First-principles data

| Crystal | Space group | Case | Method | Bader charge of La in the lowest-energy configuration [e] | Magnetic moment of the lanthanum atom in the minimum-energy configuration [μB] | Relaxation volume in the lowest-energy state [Å^3] | Shortest La-W distance in the lowest-energy state [angstrom] |
|---|---|---|---|---|---|---|---|
| W | Im-3m | La migration by the vacancy mechanism, on W's site, paired with a vacancy of W | r²SCAN | 0.62 | 0 | 3.3 | 2.76 |